r²SCAN gives trigonal Mg$_{2}$ZnAs$_{2}$ (magnesium zinc arsenide) (P3m1) (-0.75% equibiaxial strain in (0001)) a lattice thermal conductivity at 300 K, averaged over x, y and z of 1.968 W m-1 K-1, an in-plane (⊥ c) lattice thermal conductivity at 300 K of 2.315 W m-1 K-1, a lattice thermal conductivity κ$_{L}$ along c at 300 K of 1.273 W m-1 K-1 and an orientation-averaged phonon thermal conductivity at 300 K for isotopically pure material of 1.988 W m-1 K-1.
HSE predicts that trigonal InCdVBr$_{6}$ (indium cadmium vanadium bromide) (P312) has an enthalpy of formation of -1.09 eV/atom.
GGA-PBEsol predicts that rhombohedral CdSrBiAsO$_{6}$ (R3) has a G$_{H}$ of 57.50 GPa, a Hill-averaged Young's modulus of 151.5 GPa, a stiffness matrix element C11 of 242.1 GPa, a stiffness matrix element C12 of 107.6 GPa and a stiffness matrix element C13 of 87.44 GPa.
GGA-PBEsol predicts that tetragonal CaCu$_{3}$Ge (calcium copper germanide) (P4mm) has a K$_{0}$ of 85 GPa.
rev-vdW-DF2 predicts that hexagonal Sc$_{2}$CAs (P6$_{3}$/mmc) has a mean atomic volume of 16.2 A^3/atom.
r²SCAN predicts that Ag2NbAsO6 (P-1) has a lowest ω$_{opt}$(Γ) (< 0 if imaginary) of 33.33 cm-1, an orientationally averaged electronic relative permittivity ε$_{r}$,∞ of 4.129 and a static refractive index n(0) averaged over directions of 2.032.
AM05 gives tetragonal ordered Al$_{0.5}$In$_{0.5}$Se (P4/mmm) a density of states within about 0.4 eV of the Fermi energy of 0.455 states/eV per atom, a highest phonon frequency at q = 0 for the cell used in the calculation of 169.6 cm-1 and a ΔH$_{mix}$ relative to InSe (Fm-3m) and AlSe (Fm-3m) of 53.90 meV atom⁻¹.
HSE gives CuPN2 (I-42d) a theoretical electronic band gap of 3.29 eV.
HSE06+D3(BJ) predicts that GeCl4 (C2/c) (at 3 GPa) has a theoretical electronic band gap of 5.51 eV.
HSE12 predicts that tetragonal SrMgSn$_{3}$ intermetallic (I-4m2) has a lowest ω$_{opt}$(Γ) (< 0 if imaginary) of 42.73 cm-1.
HSE predicts that orthorhombic TiTaN$_{2}$ (titanium tantalum nitride) (Pmmn) has a theoretical electronic band gap of 0.00 eV.
MACE-MPA-0 (machine-learned potential) gives rutile niobium(IV) oxide (P4$_{2}$/mnm) (cell parameters taken from MoO$_{2}$) a lowest ω$_{opt}$(Γ) (< 0 if imaginary) of -66.21 cm-1.
HSE predicts that orthorhombic TaWN$_{2}$ (tantalum tungsten nitride) (Pmc2$_{1}$) (cell parameters taken from TaNbN$_{2}$) has a theoretical electronic band gap of 0.00 eV.
r²SCAN gives tetragonal Mg$_{2}$CdZnS$_{4}$ (magnesium cadmium zinc sulfide) (I-42m) a CBM effective mass of 0.23 mₑ.
DFT-LDA predicts that trigonal RbAgSnCl$_{6}$ (rubidium silver tin chloride) (P312) (remark: without LO-TO splitting) has a highest Γ-point phonon frequency of 289 cm-1.
GGA-PBEsol gives rhombohedral GaB$_{4}$N$_{4}$P (R3m) a theoretical electronic band gap of 0.00 eV.